Crystal	Symmetry	Case	Functional	Result
Sr5Mg	P-62m	-	HSE	density of states within about 0.2 eV of the Fermi level 0.691 states/eV per atom
(10-10) Ru3CuAl2 surface	P-3m1	3.6 Å film	r²SCAN	density of states within about 0.2 eV of the Fermi level 1.182 states/eV per atom
Cu2Al5	-	(101) thin film, about 8 Å thick, with Ni for the outermost Cu	r²SCAN	density of states within about 0.2 eV of the Fermi level 0.365 states/eV per atom
(100) ScCo2BSi surface	I4mm	5.4 Å film	GGA-PBEsol	density of states within about 0.2 eV of the Fermi level 0.719 states/eV per atom
(010) Zr5NbC6 surface	C2/m	9.8 Å film	GGA-PBEsol	density of states within about 0.2 eV of the Fermi level 0.389 states/eV per atom
(001) Ti2AlO5 surface	Cmcm	4.8 Å film	GGA-PBEsol	density of states within about 0.2 eV of the Fermi level 0.580 states/eV per atom
Sc2Cu2Bi	P4/mbm	(101) surface, 6.7 Å film	HSE	density of states within about 0.2 eV of the Fermi level 0.454 states/eV per atom
Hf2CoNi6	-	(001) thin film, about 12 Å thick (on the ordered crystal's own axes)	WC	density of states within about 0.2 eV of the Fermi level 1.112 states/eV per atom; spin polarisation near the Fermi level -25.15 %; largest spin moment on one atom 0.705 μB